Calculated properties

Crystal  Symmetry  Functional  Result
AlGa2P2Sb  Cm, monoclinic  QSGW  calculated energy gap 1.74 eV
Ti2RhPtIn2  P-6m2, hexagonal  SevenNet-l3i5 (machine-learned potential)  G_Hill 20.13 GPa; VRH Young's modulus 57.63 GPa; C11 179.7 GPa; C12 156.8 GPa; C13 87.77 GPa; C33 237.8 GPa
Cs2ScInBr6  R-3, rhombohedral  HSE06  calculated energy gap 3.32 eV
ZrNiGe2  P4/nmm, tetragonal  HSE06  lowest optical-branch frequency at the BZ center (negative for an imaginary mode) 96.75 cm⁻¹